{"compound": "half-Heusler MnAuSn(310) surface", "method": "r²SCAN", "E_vac − E_F [eV]": 4.42}
{"compound": "FeSi3(10-1) surface", "space_group": "P2_1/m", "system": "without spin polarization", "method": "r²SCAN", "E_vac − E_F [eV]": 4.62}
{"compound": "HfTa2Sb", "space_group": "P42/mmc", "system": "(112) surface", "method": "r2SCAN+rVV10", "E_vac − E_F [eV]": 3.75}
{"compound": "Mg6Au3Sn", "space_group": "P4/mmm", "system": "(105) surface", "method": "GGA-PBEsol", "E_vac − E_F [eV]": 3.90}
{"compound": "Ni2Cu4Ga6Al3(111) surface", "space_group": "P4/mmm", "system": "without spin polarization", "method": "r²SCAN", "E_vac − E_F [eV]": 4.63}
{"compound": "Mo3Ir", "space_group": "Pm-3n", "system": "(111) surface", "method": "r²SCAN", "E_vac − E_F [eV]": 4.27}
{"compound": "ThAu2Sn", "space_group": "P63/mmc", "system": "(10-12) surface", "method": "r²SCAN", "E_vac − E_F [eV]": 3.97}
{"compound": "WRuOs(001) surface", "space_group": "Cmcm", "method": "r²SCAN", "E_vac − E_F [eV]": 4.85}